Simulation summary

Within r²SCAN, S substituting for As (next to 3 Ga and 1 In) in InGa2PAs2 in Cm (1 in 12) is found to have an a of 13.43 angstrom, a unit cell dimension b of 4.074 angstrom, a c of 5.736 angstrom, a mean dopant–neighbour distance over the 4 closest atoms of 2.530 angstrom and a per-atom volume change ΔV/V0 of 0.285 %.
Cu-site Ca in tetragonal Cu₂CdGeSe₄ (1 in every 8 substituted) was studied in r²SCAN, where its a equals 5.840 angstrom, its c equals 11.33 angstrom, its mean dopant–neighbour distance over the 4 closest atoms equals 2.776 angstrom and its per-atom volume change ΔV/V0 equals 4.585 %.
Te-site Bi in SbGaS₂Te in #9 (1 in every 6 substituted) was studied in GGA-PBEsol, where its a equals 10.61 angstrom, its unit cell dimension b equals 8.906 angstrom, its c equals 7.117 angstrom, its mean distance between the dopant and the closest atom equals 2.750 angstrom and its per-atom volume change ΔV/V0 equals 2.382 %.
N-site O in YZr₄N₄ in #87 (1 in every 16 substituted) was studied in r²SCAN, where its a equals 7.424 angstrom, its c equals 4.570 angstrom, its mean dopant–neighbour distance over the 6 closest atoms equals 2.359 angstrom and its per-atom volume change ΔV/V0 equals -0.099 %.
Within r²SCAN, Cd substituting for Ag in CaPt4Ag in F-43m (1 in 8) is found to have an a of 7.542 angstrom, a mean dopant–neighbour distance over the 16 closest atoms of 3.160 angstrom and a per-atom volume change ΔV/V0 of 0.193 %.
RbK₂Br₃ in #164 was studied in r²SCAN, where its a equals 4.743 angstrom, its c equals 11.65 angstrom, its crystal density equals 2.951 g cm⁻³, its mean nearest-neighbour (NN) spacing equals 3.338 angstrom and its average distance from Rb to its 6 nearest neighbors equals 3.434 angstrom.
Within r²SCAN, Ga-site Pb in Cr₂GaC MAX phase in #194 (1 in every 8 substituted) is found to have an a of 2.949 angstrom, a c of 12.51 angstrom, a mean dopant–neighbour distance over the 12 closest atoms of 2.867 angstrom and a per-atom volume change ΔV/V0 of 8.284 %.
Within r²SCAN, Ag-site Zn in Ag₂TiF₆ in #162 (1 in every 6 substituted) is found to have an a of 5.462 angstrom, a c of 4.578 angstrom, a mean dopant–neighbour distance over the 6 closest atoms of 2.068 angstrom and a per-atom volume change ΔV/V0 of -8.807 %.
Pt-site Cu in VPt₂Pd₆ in #69 (1 in every 6 substituted) was studied in r²SCAN, where its a equals 3.879 angstrom, its unit cell dimension b equals 11.57 angstrom, its c equals 11.71 angstrom, its mean dopant–neighbour distance over the 12 closest atoms equals 2.716 angstrom and its per-atom volume change ΔV/V0 equals -0.730 %.
Within GGA-PBEsol, Ta-site Ti in TaAu₄ in #12 (1 in every 6 substituted) is found to have an a of 9.018 angstrom, a unit cell dimension b of 4.147 angstrom, a c of 6.373 angstrom, a mean dopant–neighbour distance over the 12 closest atoms of 2.862 angstrom and a per-atom volume change ΔV/V0 of -0.364 %.
ordered In₀.₆Al₀.₄P₀.₂As₀.₈ in #44 was studied in r²SCAN, where its a equals 4.153 angstrom, its unit cell dimension b equals 4.164 angstrom and its c equals 29.51 angstrom.
hexagonal GeSb₄Te₇ was studied in r2SCAN+rVV10, where its a equals 4.273 angstrom and its c equals 24.02 angstrom. In experiments on GeSb4Te7 (P-3m1), a = 4.21, c = 23.65 Å (hexagonal).